First-principles data

When the reaction H* + H* → H2(g) (recombinative desorption) at the two atoms of one dimer (Ge-H and Si-H) on H-covered Ge(001)-2×1 (2.56 nm² cell) is calculated with transition-state theory on HSE06-D3(BJ)//r2SCAN+rVV10 with a ωB97M-V cluster correction (remark: r2SCAN+rVV10 missed its lab check on barriers; a higher saddle may lie on the way; other bonds change too; the surface rearranged as it relaxed), the log10 k (k in s⁻¹) at 300 °C is -7.4, the log10 k (k in s⁻¹) at 400 °C is -4.3 and the log10 k (k in s⁻¹) at 500 °C is -2.0. We ran transition-state theory on HSE06-D3(BJ)//r2SCAN+rVV10 on the reaction O-AlMeCl* + H2O + H2O → O-AlCl(OH)* + CH4 + H2O (co-reactant's ligand exchange; following O-H* + AlMe2Cl → O-AlMeCl* + CH4; the grafted Al is bonded to one O and one OH of the surface) on α-cristobalite SiO2(101) with single silanols (one OH per surface Si) at 4.9 per nm² (1.63 nm² cell) (remark: r2SCAN+rVV10 missed its lab check on barriers) and found that its common logarithm of the rate constant in s⁻¹ for the adsorbed reactant to cross the barrier at 100 °C is -1.2, its common logarithm of the rate constant in s⁻¹ for the adsorbed reactant to cross the barrier at 200 °C is 1.6, its common logarithm of the rate constant in s⁻¹ for the adsorbed reactant to cross the barrier at 300 °C is 3.4 and its common logarithm of the rate constant in s⁻¹ for the adsorbed reactant to cross the barrier at 400 °C is 4.7. When the reaction N (adatom) + P (top layer) → N (top layer) + P (adatom) (an adatom's exchange into the top layer) on adsorbate-free InP(110) (1.47 nm² cell) is calculated with transition-state theory on rev-vdW-DF2//r2SCAN+rVV10 (remark: not checked against measurements; its electronic state is in doubt), the log k (base 10, s⁻¹) relative to an intermediate as the starting state, T = 400 °C is 0.0, the log k (base 10, s⁻¹) relative to an intermediate as the starting state, T = 550 °C is 2.4 and the log k (base 10, s⁻¹) relative to an intermediate as the starting state, T = 700 °C is 4.0. When the reaction BH3 → BH2* + H* (dissociative adsorption) on bare Ru(0001) surface (1.01 nm² cell) is calculated with transition-state theory on RPBE//r2SCAN+rVV10 (remark: r2SCAN+rVV10 missed its lab check on barriers), the common logarithm of the rate constant in s⁻¹ for the adsorbed reactant to cross the barrier at 100 °C is 9.7, the common logarithm of the rate constant in s⁻¹ for the adsorbed reactant to cross the barrier at 200 °C is 10.5, the common logarithm of the rate constant in s⁻¹ for the adsorbed reactant to cross the barrier at 300 °C is 11.1 and the common logarithm of the rate constant in s⁻¹ for the adsorbed reactant to cross the barrier at 400 °C is 11.5. We ran transition-state theory on HSE06-D3(BJ)//r2SCAN+rVV10 on the reaction H* + H* → H2(g) (recombinative desorption) at two neighbouring rebonded atoms at a step's foot (Si-H and Si-H) on otherwise Cl-covered Si(001)-(2×1) with SB steps (rebonded) (4.73 nm² cell) (remark: r2SCAN+rVV10 missed its lab check on barriers) and found that its log10 k (k in s⁻¹) at 400 °C is -2.9, its log10 k (k in s⁻¹) at 600 °C is 1.1, its log10 k (k in s⁻¹) at 800 °C is 3.5 and its log10 k (k in s⁻¹) at 1000 °C is 5.3. We ran transition-state theory on ωB97M-V//r2SCAN+rVV10 with a CCSD(T) cluster correction on the reaction SiH3* + H* → SiH2* + H2(g) (elimination from an adsorbed fragment; the group's H leaves with the other site's H, and its Si atom bonds to that site) at an atom of a step's edge and a top atom bonded to it (Si-SiH3 and C-H) on otherwise H-covered 4H-SiC(000-1) with bilayer steps (2.62 nm² cell) (remark: not checked against measurements) and found that its log10 k (k in s⁻¹) at 1100 °C is -1.7, its log10 k (k in s⁻¹) at 1350 °C is 0.5 and its log10 k (k in s⁻¹) at 1600 °C is 2.2. We ran transition-state theory on ωB97M-V//r2SCAN+rVV10 on the reaction O-H* + O-SiH2Cl* → (O)2SiH2* + HCl (later ligand exchange; following O-H* + SiH2Cl2 → O-SiH2Cl* + HCl; the grafted Si is bonded to one O of the surface) on (0001)-oriented α-Al2O3 with a hydroxylated surface, 15.3 bridge-bonded OH per nm² (1.37 nm² cell) (remark: r2SCAN+rVV10 missed its lab check on barriers; the products lie above the transition state) and found that its log10 k (k in s⁻¹) at 100 °C is 5.5, its log10 k (k in s⁻¹) at 200 °C is 6.9, its log10 k (k in s⁻¹) at 300 °C is 7.8 and its log10 k (k in s⁻¹) at 400 °C is 8.5. When the reaction Ge2H6(g) → GeH3* + GeH3* (dissociative adsorption) at the two atoms of one dimer (bare Si and bare Si) on otherwise H-covered Si(001)-2×1, with one Ga atom just under the site (2.36 nm² cell) is calculated with transition-state theory on HSE06-D3(BJ)//r2SCAN+rVV10 (remark: r2SCAN+rVV10 missed its lab check on barriers), the common logarithm of the rate constant in s⁻¹ for the adsorbed reactant to cross the barrier at 800 °C is 10.4 and the common logarithm of the rate constant in s⁻¹ for the adsorbed reactant to cross the barrier at 1000 °C is 10.8. We ran transition-state theory on r2SCAN+rVV10 on the etch step (*N)2(*NH)SiF + HF(g) + H2O(g) → (*N)(*NH)SiF2 + *NH + H2O(g) (HF breaking the Si-N back bond (to *N), with H2O as the proton's relay) on a-Si3N4 with 4.3 NH2/nm² and 4.3 NH/nm² (at the Si that starts bonded to F at 1.61, N at 1.70, N at 1.78 and N at 1.82 Å, whose 1.78 Å bond breaks, 1.16 nm² cell) (remark: this method missed its lab check on barriers; a lower path may exist; its edge-sharing tetrahedra may be unusually reactive; one patch of a glass that a learned potential made; one site of one small amorphous model; the surface is metastable, as it has a lower form) and found that its log10 of the rate constant in s⁻¹ for passage from the adsorbed state through the TS at 25 °C is -12.3, its log10 of the rate constant in s⁻¹ for passage from the adsorbed state through the TS at 250 °C is -2.1 and its log10 of the rate constant in s⁻¹ for passage from the adsorbed state through the TS at 600 °C is 3.3. When the reaction AlCl3 → AlCl2* + Cl* (dissociative adsorption) on bare Ir(111) surface (1.02 nm² cell) is calculated with transition-state theory on r2SCAN+rVV10 (remark: this method missed its lab check on barriers), the common logarithm of the rate constant in s⁻¹ for the adsorbed reactant to cross the barrier at 100 °C is 8.3, the common logarithm of the rate constant in s⁻¹ for the adsorbed reactant to cross the barrier at 200 °C is 9.2, the common logarithm of the rate constant in s⁻¹ for the adsorbed reactant to cross the barrier at 300 °C is 9.9 and the common logarithm of the rate constant in s⁻¹ for the adsorbed reactant to cross the barrier at 400 °C is 10.3. When the reaction PH3(g) → PH2* + H* (dissociative adsorption) at the two atoms of one dimer (bare Si and bare Si) on clean 2×1-reconstructed Si(001) surface with one As impurity just beneath the reaction site (2.36 nm² cell) is calculated with transition-state theory on r2SCAN+rVV10 (remark: this method missed its lab check on barriers), the common logarithm of the rate constant in s⁻¹ for the adsorbed reactant to cross the barrier at 1000 °C is 9.8. When the reaction Me* + H* → CH4 (ligand's removal by adsorbed hydrogen; following CH4 → Me* + H*) on bare Rh(111) surface (0.99 nm² cell) is calculated with transition-state theory on r2SCAN+rVV10 (remark: not checked against measurements; r2SCAN+rVV10's magnetism here may be an artefact; the reference surface isn't in its lowest form), the log10 k (k in s⁻¹) at 100 °C is 5.3, the log10 k (k in s⁻¹) at 200 °C is 7.3, the log10 k (k in s⁻¹) at 300 °C is 8.6 and the log10 k (k in s⁻¹) at 400 °C is 9.5. We ran transition-state theory on HSE06-D3(BJ)//r2SCAN+rVV10 with a ωB97M-V cluster correction on the reaction Ge-H* + TiCl4 → Ge-TiCl3* + HCl (ligand exchange on a hydrogen-ended surface) on Ge(100)-(2×1), with one H on each dimer atom (1.28 nm² cell) (remark: not checked against measurements) and found that its common logarithm of the rate constant in s⁻¹ for the adsorbed reactant to cross the barrier at 300 °C is 0.0 and its common logarithm of the rate constant in s⁻¹ for the adsorbed reactant to cross the barrier at 400 °C is 1.9. We ran transition-state theory on RPBE//r2SCAN+rVV10 on the ligand transfer F* + AlCl(CH3)2 → Cl* + AlF(CH3)2, which hands Cl to the added Al atom (originally bonded to 5 F) on α-AlF3(01-12) with an added AlF3 monomer (1.92 nm² cell) (remark: r2SCAN+rVV10 missed its lab check on barriers; a higher saddle may lie on the way; a more strongly bound state lies off this path; the barrier may be largely the molecule's release from another site; the products lie above the transition state) and found that its lg(k/s⁻¹) at 150 °C, reactant already adsorbed is 1.8, its lg(k/s⁻¹) at 250 °C, reactant already adsorbed is 4.2 and its lg(k/s⁻¹) at 350 °C, reactant already adsorbed is 5.8. When the reaction O-H* + O-Si(SiCl3)Cl2* → (O)2Si(SiCl3)Cl* + HCl (later ligand exchange; following O-H* + Si2Cl6 → O-Si(SiCl3)Cl2* + HCl; the grafted Si is bonded to one O of the surface; SiCl3 = trichlorosilyl) on amorphous InGaZnO4 surface bearing 6.9 OH groups per nm² (1.16 nm² cell) is calculated with transition-state theory on HSE06-D3(BJ)//r2SCAN+rVV10 (remark: r2SCAN+rVV10 missed its lab check on barriers; may be largely strain; one patch of a glass that a learned potential made), the log10 k (k in s⁻¹) at 100 °C is 7.7, the log10 k (k in s⁻¹) at 200 °C is 8.7, the log10 k (k in s⁻¹) at 300 °C is 9.4 and the log10 k (k in s⁻¹) at 400 °C is 9.9. We ran transition-state theory on r2SCAN+rVV10 on the reaction NH2* + H* → NH3(g) (recombinative desorption) at two neighbouring top atoms (In-NH2 and Ga-H) on otherwise hydrogen-covered GaN(0001) surface (H on three top atoms in four, 1.05 nm² cell) (remark: this method missed its lab check on barriers; the products lie above the transition state; the surface rearranged as it relaxed) and found that its log10 k (k in s⁻¹) at 700 °C is 3.8, its log10 k (k in s⁻¹) at 900 °C is 5.5 and its log10 k (k in s⁻¹) at 1100 °C is 6.8. We ran transition-state theory on rev-vdW-DF2//r2SCAN+rVV10 on the reaction GaCl3(g) → GaCl2* + Cl* (dissociative adsorption; GaCl2 goes to the N rest atom and Cl to the Ga adatom) at an adatom and the nearest rest atom (bare Ga and bare N) on clean (2×2)-reconstructed GaN(000-1) with gallium adatoms (1.05 nm² cell) (remark: r2SCAN+rVV10 missed its lab check on barriers) and found that its common logarithm of the rate constant in s⁻¹ for the adsorbed reactant to cross the barrier at 700 °C is 11.0, its common logarithm of the rate constant in s⁻¹ for the adsorbed reactant to cross the barrier at 900 °C is 11.4 and its common logarithm of the rate constant in s⁻¹ for the adsorbed reactant to cross the barrier at 1100 °C is 11.6. When the ligand transfer F* + BCl3 → Cl* + BFCl2, which hands Cl to a top Hf atom (originally bonded to 5 F and 3 O; already with 2 Cl in place of as many F; already 2.8 Å from its original site) on F-terminated m-HfO2(-111) (18.3 F nm⁻²) (1.31 nm² cell) is calculated with transition-state theory on r2SCAN+rVV10 (remark: this method missed its lab check on barriers; a higher saddle may lie on the way; other bonds change too; the products lie above the transition state; the saddle covers only a later part of the step; the starting surface has a lower form; the surface is metastable, as it has a lower form), the lg(k/s⁻¹) at 150 °C, reactant already adsorbed is 10.7, the lg(k/s⁻¹) at 250 °C, reactant already adsorbed is 11.1 and the lg(k/s⁻¹) at 350 °C, reactant already adsorbed is 11.5. We ran transition-state theory on RPBE//r2SCAN+rVV10 on the reaction O-Zr(NMe2)3* + H2O → O-Zr(NMe2)2(OH)* + HNMe2 (co-reactant's ligand exchange; following O-H* + Zr(NMe2)4 → O-Zr(NMe2)3* + HNMe2; the grafted Zr is bonded to two O of the surface) on hydroxylated monoclinic ZrO2(-111) with 4.5 bridging OH/nm² (1.33 nm² cell) (remark: r2SCAN+rVV10 missed its lab check on barriers; a higher saddle may lie on the way; the barrier may be largely the molecule's release from another site) and found that its common logarithm of the rate constant in s⁻¹ for the adsorbed reactant to cross the barrier at 400 °C is 5.1. We ran transition-state theory on r2SCAN+rVV10 on the etch step *NbOF + *F → NbOF2(g) (the Nb is an adatom, and takes F from the terrace) on Nb(110) with 0.8 F/nm² on the terrace (1.23 nm² cell) (remark: not checked against measurements; a higher saddle may lie on the way; the products lie above the transition state) and found that its log10 k for crossing the barrier at 25 °C (k in s⁻¹) is 1.7, its log10 k for crossing the barrier at 250 °C (k in s⁻¹) is 6.5 and its log10 k for crossing the barrier at 600 °C (k in s⁻¹) is 9.1. We ran transition-state theory on r2SCAN+rVV10 on the reaction Al (adatom) + In (top layer) → Al (top layer) + In (adatom) (an adatom's exchange into the top layer) on adsorbate-free InP(110) (1.47 nm² cell) (remark: not checked against measurements) and found that its log10 k (k in s⁻¹) at 400 °C is 6.9, its log10 k (k in s⁻¹) at 550 °C is 8.0 and its log10 k (k in s⁻¹) at 700 °C is 8.7. When the reaction N-H* + SiMe3(NMe2) → N-SiMe3* + HNMe2 (first ligand exchange) on AlN(10-10), outermost Al atoms each bonded to one NH2, outermost N atoms each bonded to one H (0.93 nm² cell) is calculated with transition-state theory on rev-vdW-DF2//r2SCAN+rVV10 (remark: r2SCAN+rVV10 missed its lab check on barriers), the common logarithm of the rate constant in s⁻¹ for the adsorbed reactant to cross the barrier at 100 °C is -10.5, the common logarithm of the rate constant in s⁻¹ for the adsorbed reactant to cross the barrier at 200 °C is -5.6, the common logarithm of the rate constant in s⁻¹ for the adsorbed reactant to cross the barrier at 300 °C is -2.4 and the common logarithm of the rate constant in s⁻¹ for the adsorbed reactant to cross the barrier at 400 °C is -0.1. We ran transition-state theory on HSE06-D3(BJ)//r2SCAN+rVV10 on the reaction PH3(g) → PH2* + H* (dissociative adsorption) at the two atoms of one dimer (bare Si and bare Si) on adsorbate-free Si0.25Ge0.75(001)-(2×1) (2.51 nm² cell) (remark: r2SCAN+rVV10 missed its lab check on barriers; one random arrangement of the alloy) and found that its common logarithm of the rate constant in s⁻¹ for the adsorbed reactant to cross the barrier at 300 °C is 5.8, its common logarithm of the rate constant in s⁻¹ for the adsorbed reactant to cross the barrier at 400 °C is 6.7 and its common logarithm of the rate constant in s⁻¹ for the adsorbed reactant to cross the barrier at 500 °C is 7.5.